Calculated properties

Ga2AsN (space group P-4m2, #115) by MS-B86bl -> energy of mixing from GaAs and GaN in the F-43m structure 330.5 meV/atom